DFT results

With RPBE on r²SCAN+rVV10 geometries, we obtain for one Na atom on free-standing monolayer 1H-WS2 with one S vacancy in the upper face (remark: the same calculation in r2SCAN+rVV10 missed its lab check) a binding energy (at its deepest site, against the free atom, positive if bound) of 1.63 eV, an energy relative to the free atom (at the transition state for passing through) of 7.13 eV, an energy relative to an adatom on the pristine sheet (at its deepest site) of -1.22 eV and an energy relative to an adatom on the pristine sheet (at the transition state for passing through) of 7.54 eV. With RPBE on r²SCAN+rVV10 geometries, we obtain for Bi adatom on freestanding h-BN monolayer with a one-ring, six-atom pore, 6 rim atoms each bonded to one H (remark: the same calculation in r2SCAN+rVV10 missed its lab check) a binding energy (at its deepest site, against the free atom, positive if bound) of -0.11 eV, an energy relative to the free atom (at the transition state for passing through) of 2.07 eV, an energy relative to an adatom on the pristine sheet (at its deepest site) of -0.01 eV and an energy relative to an adatom on the pristine sheet (at the transition state for passing through) of 1.95 eV. With RPBE on rescaled r²SCAN geometries, we obtain for the Cl_Cu–S_Cu defect pair in copper (Fm-3m, no. 225) (4.62 Å pair in a 108-site cell, parent sites 4.37 Å apart, 2 host atoms common to both first shells) (remark: the same calculation in r2SCAN missed its lab check on indium's pairs in Cu and Ag; the interaction reaches far, so further shells and periodic images may matter) a binding energy (positive if they attract) of -0.060 eV. With HSE06+rVV10 on r²SCAN+rVV10 geometries, we obtain for one Ti atom on free-standing monolayer h-BN with a single N vacancy (remark: the same calculation in r2SCAN+rVV10 missed its lab check; a lower state that displaces an atom of the sheet isn't counted) a binding energy (at its deepest site, against the free atom, positive if bound) of 2.80 eV and an energy relative to an adatom on the pristine sheet (at its deepest site) of -2.10 eV. Calculations on one Fe atom on free-standing monolayer GaS with one S vacancy in the upper face with HSE06+rVV10 on r²SCAN+rVV10 geometries (remark: the same calculation in r2SCAN+rVV10 missed its lab check) yield a binding energy (at its deepest site, against the free atom, positive if bound) of 3.33 eV, an energy relative to the free atom (at the transition state for passing through) of -0.49 eV, an energy relative to an adatom on the pristine sheet (at its deepest site) of -3.07 eV and an energy relative to an adatom on the pristine sheet (at the transition state for passing through) of -0.24 eV. With HSE06-D3(BJ) on r²SCAN+rVV10 geometries, we obtain for a single B atom on freestanding pristine 1L h-BN (remark: barely checked against measurements) a binding energy (at its deepest site, against the free atom, positive if bound) of 0.59 eV. With rev-vdW-DF2 on r²SCAN+rVV10 geometries, we obtain for one Bi atom on free-standing monolayer 1T-TiS2 with two S vacancies, one in each face and as close as they can be (remark: the same calculation in r2SCAN+rVV10 missed its lab check; the empty opening is metastable) a binding energy (at its deepest site, against the free atom, positive if bound) of 2.31 eV, an energy relative to the free atom (at the transition state for passing through) of -0.92 eV, an energy relative to an adatom on the pristine sheet (at its deepest site) of -0.55 eV and an energy relative to an adatom on the pristine sheet (at the transition state for passing through) of 0.83 eV. With HSE06+rVV10 on r²SCAN+rVV10 geometries, we obtain for one Ni atom on free-standing pristine monolayer 1H-MoS2, at 4% biaxial tension (remark: the same calculation in r2SCAN+rVV10 missed its lab check) a binding energy (at its deepest site, against the free atom, positive if bound) of 2.45 eV and an energy relative to the free atom (at the transition state for passing through) of -0.61 eV. With r²SCAN+rVV10 on rev-vdW-DF2 geometries, we obtain for lone zinc atom on a free-standing one-layer 1H-NbS2 membrane with one missing S atom in the top face (remark: this method missed its lab check; noisy, as this method makes the sheet falsely magnetic) a binding energy (at its deepest site, against the free atom, positive if bound) of 1.39 eV, an energy relative to the free atom (at the transition state for passing through) of 1.30 eV, an energy relative to an adatom on the pristine sheet (at its deepest site) of -0.16 eV and an energy relative to an adatom on the pristine sheet (at the transition state for passing through) of 2.54 eV. With RPBE on r²SCAN+rVV10 geometries, we obtain for single Cr atom on freestanding monolayer 1H-WS2 with a V_W defect (remark: the same calculation in r2SCAN+rVV10 missed its lab check) a binding energy (at its deepest site, against the free atom, positive if bound) of 9.39 eV and an energy relative to an adatom on the pristine sheet (at its deepest site) of -8.85 eV. Calculations on Ti single atom on pristine 1H-phase WSe2 monolayer, free-standing with HSE06+rVV10 on r²SCAN+rVV10 geometries (remark: the same calculation in r2SCAN+rVV10 missed its lab check; a lower state that displaces an atom of the sheet isn't counted) yield a binding energy (at its deepest site, against the free atom, positive if bound) of 1.72 eV. Calculations on one Pd atom on free-standing graphene with a single C vacancy, at 4% biaxial tension with rev-vdW-DF2 on r²SCAN+rVV10 geometries (remark: the same calculation in r2SCAN+rVV10 missed its lab check) yield a binding energy (at its deepest site, against the free atom, positive if bound) of 6.38 eV and an energy relative to an adatom on the pristine sheet (at its deepest site) of -4.83 eV. Calculations on one Cd atom on free-standing monolayer h-BN with a 21.8° tilt boundary of pentagons and heptagons, with B-B bonds with RPBE on r²SCAN+rVV10 geometries (remark: the same calculation in r2SCAN+rVV10 missed its lab check) yield a binding energy (at its deepest site, against the free atom, positive if bound) of -0.11 eV, an energy relative to the free atom (at the transition state for passing through) of 7.67 eV, an energy relative to an adatom on the pristine sheet (at its deepest site) of -0.01 eV and an energy relative to an adatom on the pristine sheet (at the transition state for passing through) of 7.55 eV. With r²SCAN+rVV10, we obtain for one Ir atom on defect-free freestanding single-layer GaS (remark: this method missed its lab check) a binding energy (at its deepest site, against the free atom, positive if bound) of 5.62 eV, an energy relative to the free atom (at the transition state for passing through) of -2.89 eV, an energy relative to bulk Ir (at its deepest site) of 1.96 eV and an energy relative to bulk Ir (at the transition state for passing through) of 4.69 eV. Calculations on single Bi atom on free-standing graphene with a C monovacancy whose 3 edge atoms are substituted by N with rev-vdW-DF2 on r²SCAN+rVV10 geometries (remark: the same calculation in r2SCAN+rVV10 missed its lab check) yield a binding energy (at its deepest site, against the free atom, positive if bound) of 2.22 eV, an energy relative to the free atom (at the transition state for passing through) of 3.19 eV, an energy relative to an adatom on the pristine sheet (at its deepest site) of -2.04 eV and an energy relative to an adatom on the pristine sheet (at the transition state for passing through) of 3.37 eV. With RPBE on rescaled r²SCAN geometries, we obtain for a pair of substitutional titanium atoms on the Al sublattice of nickel monoaluminide (Pm-3m, no. 221) (structure type: CsCl, supercell: 108 sites, pair distance: 4.04 Å, site-to-site distance: 4.05 Å, shared host neighbors: 2) (remark: not checked against measurements; may not be converged with the k-mesh) a binding energy (positive if they attract) of 0.037 eV.